| formula | system | theory | remark | result |
|---|---|---|---|---|
| V_In–3H complex near the a-Al2O3/bixbyite In2O3(001) interface | depth into In2O3 (bixbyite) from interface 1: 3.7 Å | hybrid DFT (HSE06) | one site in one model; not checked against measurements | binding energy (positive if bound) relative to 3 separate atoms of interstitial H 7.3 Å into the bixbyite In2O3 (Fermi level at the VBM of bixbyite In2O3) -0.66 eV; binding energy (positive if bound) relative to 3 separate atoms of interstitial H 7.3 Å into the bixbyite In2O3 (Fermi level at mid-gap of bixbyite In2O3) 3.55 eV; binding energy (positive if bound) relative to 3 separate atoms of interstitial H 7.3 Å into the bixbyite In2O3 (Fermi level at the CBM of bixbyite In2O3) 5.11 eV |
| a-InGaZnO (In:Ga:Zn = 3:1:2) | O atom (neighbours In at 2.06 Å (which has 4 O), In at 2.07 Å (5 O), In at 2.17 Å (5 O); 2.08 Å from the defect) at an O vacancy (charge +2; the missing O was bonded to 2 In and 1 Ga; nearest metals In at 2.3 Å, In at 2.4 Å, Ga at 2.6 Å, Zn at 3.4 Å and Ga at 3.5 Å) | LAK with a full core hole on r2SCAN geometries | such values missed their lab check; a learned potential made the glass | O K-edge XAS onset shift vs. the same atom in the defect-free structure -0.84 eV; shift of the intensity-weighted mean energy of the O K-edge absorption vs. the same atom with the defect absent 0.05 eV |
| clean Si(001)-2×1 with one P atom at the nearest top-layer site of the same type, not bonded to the site | reaction SiH4(g) → SiH3* + H* (dissociative adsorption) at the two atoms of one dimer (bare Si and bare Si), 2.36 nm² surface cell | transition-state theory on rev-vdW-DF2//r2SCAN+rVV10 | r2SCAN+rVV10 missed its lab check on barriers | log10 of the rate in s⁻¹ per unoccupied site for gas-phase reactant at 1 Torr crossing the barrier at 400 °C 2.5; log10 of the rate in s⁻¹ per unoccupied site for gas-phase reactant at 1 Torr crossing the barrier at 600 °C 2.6; log10 of the rate in s⁻¹ per unoccupied site for gas-phase reactant at 1 Torr crossing the barrier at 800 °C 2.7; log10 of the rate in s⁻¹ per unoccupied site for gas-phase reactant at 1 Torr crossing the barrier at 1000 °C 2.9; log k (base 10, s⁻¹) referenced to the adsorbed state, T = 400 °C 9.9; log k (base 10, s⁻¹) referenced to the adsorbed state, T = 600 °C 10.3 |
| N vacancy near the heterointerface of Al0.25Ga0.75N grown pseudomorphically on GaN(0001) | 0.9 Å into GaN from interface 2, N-face GaN (000-1) / Al0.25Ga0.75N, mixed 1 Al, 3 Ga coordination | hybrid DFT (HSE06) | one site in one model; one charge is only metastable; this method missed its lab check | 0/-1 CTL relative to the GaN VBM 3.34 eV; trap depth below the GaN conduction band edge, 0/-1 transition -0.13 eV; 0/-1 CTL relative to the Al0.25Ga0.75N VBM 3.54 eV; trap depth below the Al0.25Ga0.75N conduction band edge, 0/-1 transition 0.17 eV |